Computed values

BSF (Amm2), neutral S interstitial, 24-atom cell
functional: LDA
calculated widest DOS gap near the Fermi level E_F: 1.909 eV
calculated gap between the highest occupied and lowest unoccupied levels: 1.909 eV

Ge3Si2C (P3m1), neutral missing carbon atom (VC), supercell of 24 atoms
functional: GGA-PBEsol
mean density of states in a window of roughly ±0.4 eV centred on E_F: 0.261 states/eV per atom

ScAlN2 (P3m1), Ge substituting for Al (site 1 of 2), 1 in 8
functional: HSE06
calculated widest DOS gap near the Fermi level E_F: 3.985 eV
calculated gap between the highest occupied and lowest unoccupied levels: 0.000 eV

3R-AgInO2, calcium replacing indium (CaIn), 1/7 substitution
functional: TM
remark: doubtful: it includes the strain energy of another functional's geometry
ΔE_sub: -1.47 eV